- LaReZn2 (space group P4/mmm): PBEsol (remark: doubtful) density of states N(E) averaged over approximately EF ± 0.2 eV 0.559 states/eV per atom